Calculated properties

KNaTiO3 in C2/c
functional: r²SCAN
bulk modulus B_0: 67 GPa

SrCeAg2Br8 in P-1
functional: r2SCAN+rVV10
centre of gravity of the occupied Br 4p states with respect to the top of the valence band: -2.24 eV

AuInGa2 in P21/m
functional: r²SCAN
resistivity × MFP, worst axis: 15.3 ×10⁻¹⁶ Ω m²

LaAgAl3 in Cmcm
functional: r²SCAN
DOS at E_F: 0.34 per eV per atom

Fr2KV3F12 in R-3
functional: r2SCAN+U shifted to the HSE06 gap
direct absorption onset at α = 1 μm⁻¹: 3.33 eV
theoretical absorption threshold measured from the band-gap energy: 0.00 eV
direct absorption onset at α = 10 μm⁻¹: 3.34 eV
α_direct at λ = 589 nm: 0.00 per μm
ideal solar cell efficiency η (thickness L = 0.5 μm, direct absorption): 0.9 %

NiPt2B in Pnma
functional: r²SCAN
average Bader charge of Ni: 0.33 e
average Bader charge of Pt: -0.32 e
average Bader charge of B: 0.32 e

Sr2YCu2AlO7 in Ima2
functional: r2SCAN+U
mean atoms-in-molecules (AIM) basin volume for Sr: 16.4 Å^3
mean atoms-in-molecules (AIM) basin volume for Y: 11.9 Å^3
mean atoms-in-molecules (AIM) basin volume for Cu: 9.7 Å^3
mean atoms-in-molecules (AIM) basin volume for Al: 3.7 Å^3
mean atoms-in-molecules (AIM) basin volume for O: 14.0 Å^3

K2PbPuSe4 in P2/m
functional: r2SCAN+rVV10
Pu-projected spin moment magnitude from a calculation with spin-orbit coupling: 4.03 μB

ZnTaNbO6 in P21212
functional: r2SCAN shifted to the HSE06 gap
index of refraction along a at a wavelength of 589 nm: 2.25
refractive index n along [010] at λ = 589 nm: 2.23
refractive index n in the crystallographic c direction at λ = 589 nm: 2.17

Ag6Al5 in P1
functional: r²SCAN
E_form: 0.00 eV/atom

Cr2CoIr in I4/mmm
functional: r²SCAN
ε_1 at 633 nm: 5.2
optical dielectric constant (imaginary part, 633 nm): 31

TbFeSi in P4/nmm
functional: r²SCAN
rigidity modulus: 48.5 GPa
modulus of elasticity in tension: 124 GPa
Poisson's ratio ν: 0.28
density: 7.37 g cm⁻³
inverse volume compressibility: 93.1 GPa
universal elastic anisotropy index: 0.64

K2CuP in Cmcm
functional: r2SCAN+rVV10
V_zz at the K nucleus: -1.33 ×10²¹ V/m²
K-site field-gradient asymmetry parameter: 0.18
K NQCC (absolute value): 1.93 MHz
frequency of the uppermost K NQR line: 0.971 MHz
V_zz at the Cu nucleus: -10.1 ×10²¹ V/m²
Cu-site field-gradient asymmetry parameter: 0.04

Y4AlSi3 in Pmm2
functional: r²SCAN
11 component of the elastic stiffness tensor in Voigt notation: 173 GPa
12 component of the elastic stiffness tensor in Voigt notation: 59.6 GPa
13 component of the elastic stiffness tensor in Voigt notation: 27.3 GPa
22 component of the elastic stiffness tensor in Voigt notation: 151 GPa
23 component of the elastic stiffness tensor in Voigt notation: 43.8 GPa
33 component of the elastic stiffness tensor in Voigt notation: 187 GPa

NaAtBr2 in R-3m
functional: r2SCAN+rVV10 shifted to the HSE06 gap
long-wavelength index of refraction: 1.99
optical dielectric constant: 3.95
index of refraction at 589 nm: 2.11
zero-frequency electronic birefringence Δn(0): 0.788
Δn(589 nm): 0.984
direct absorption onset at α = 1 μm⁻¹: 2.80 eV

Ru3RhAl4 in P4/mmm
functional: r²SCAN
σ_abs/V for a small spherical nanoparticle in water at λ = 400–700 nm: 23 μm²/μm³
σ_abs/V for a small spherical nanoparticle in water at λ = 700–1350 nm: 7.1 μm²/μm³

C4H6O3 in P21/c
functional: r2SCAN+rVV10
convex hull distance ΔE_hull: 227 meV per atom
cohesive energy (E_coh): 4.62 eV/atom
density: 1.58 g cm⁻³

Ag5Zn2Sn in I4/mmm
functional: r²SCAN
imaginary part of the interband dielectric function at 3 eV: 7.9
imaginary part of the interband dielectric function at 5 eV: 3.5

La4CuSn8 in Pmm2
functional: r²SCAN
44 component of the elastic stiffness tensor in Voigt notation: 39.2 GPa
55 component of the elastic stiffness tensor in Voigt notation: 39.7 GPa
66 component of the elastic stiffness tensor in Voigt notation: 49.7 GPa

V5W6Mo in Immm
functional: r²SCAN
Drude plasma energy ħΩ_p: 6.81 eV
root mean square (RMS) electron velocity on the Fermi surface: 6.99 ×10⁵ m/s
ρλ: 7.92 ×10⁻¹⁶ Ω m²
minimum plasma frequency: 6.55 eV
maximum plasma frequency: 7.23 eV
resistivity scaling figure of merit ρλ for the best axis: 7.08 ×10⁻¹⁶ Ω m²

C7H8FNO2S in P21/c
functional: HSE06
theoretical band-gap energy: 4.84 eV

EuZn2Sn2 in P4/nmm
functional: r²SCAN
Zn–Sn nearest-neighbor distance: 2.58 Å
Eu–Sn nearest-neighbor distance: 3.49 Å

RbPbBr3 in Pnma
functional: r2SCAN+rVV10
rubidium 4p occupation number per atom: 6.0
centre of gravity of the occupied Rb 4p states with respect to the top of the valence band: -9.61 eV
lead 6s occupation number per atom: 2.0
centre of gravity of the occupied Pb 6s states with respect to the top of the valence band: -6.42 eV
lead 6p occupation number per atom: 1.4
bromine 4p occupation number per atom: 5.5

Sr2Ni3AuSb4 in P-4m2
functional: r²SCAN
density: 7.91 g cm⁻³

GdY3V4O16 in C222, 155Gd Mössbauer parameters
functional: r²SCAN
Gd IS (vs. SmPd3 source): 0.59 mm/s
eQV_zz(Gd): 2.95 mm/s
V_zz at the Gd nucleus: 6.69 ×10²¹ V/m²
Gd-site field-gradient asymmetry parameter: 0.17

Sr3Pd2Ge3 in Cmcm
functional: r²SCAN
Drude plasma energy ħΩ_p: 3.31 eV
root mean square (RMS) electron velocity on the Fermi surface: 3.82 ×10⁵ m/s
ρλ: 19.0 ×10⁻¹⁶ Ω m²
minimum plasma frequency: 2.33 eV
maximum plasma frequency: 4.32 eV
resistivity scaling figure of merit ρλ for the best axis: 11.7 ×10⁻¹⁶ Ω m²

Ba2MgS2Br2 in I4/mmm
functional: r2SCAN+rVV10 shifted to the HSE06 gap
long-wavelength index of refraction: 2.03
optical dielectric constant: 4.11
index of refraction at 589 nm: 2.09
zero-frequency electronic birefringence Δn(0): 0.022
Δn(589 nm): 0.024
Abbe number (ν_d): 24

FeV(PO4)2F2 in P-1
functional: r2SCAN+U
24 component of the elastic stiffness tensor in Voigt notation: 26.9 GPa
25 component of the elastic stiffness tensor in Voigt notation: 14.7 GPa
26 component of the elastic stiffness tensor in Voigt notation: 39.9 GPa
34 component of the elastic stiffness tensor in Voigt notation: 9.4 GPa
35 component of the elastic stiffness tensor in Voigt notation: -10.2 GPa
36 component of the elastic stiffness tensor in Voigt notation: 30.4 GPa

Mg2Ta2Ir3 in R-3m
functional: r²SCAN
bulk modulus B_0: 154 GPa

Zn3O(SO4)2 in Cmcm
functional: r²SCAN
density: 3.88 g cm⁻³

Ni2Rh3Cu in C2/c
functional: r²SCAN
V_zz at the Ni nucleus: -1.44 ×10²¹ V/m²
Ni-site field-gradient asymmetry parameter: 0.86
Ni NQCC (absolute value): 5.65 MHz
frequency of the uppermost Ni NQR line: 3.15 MHz
V_zz at the Cu nucleus: -0.30 ×10²¹ V/m²
Cu-site field-gradient asymmetry parameter: 0.72

ScMgCu in P-62m
functional: r²SCAN
bare Drude plasma energy: 4.15 eV
minimum unscreened ħω_p over polarizations: 3.65 eV
ħω of the lowest plasmon: 4.88 eV
width of the transparent region above the plasmon frequency: 0.00 eV
plasmonic FOM (−Re ε/Im ε) at 633 nm: 0.87
absorptance averaged over the solar spectrum in the opaque limit: 34 %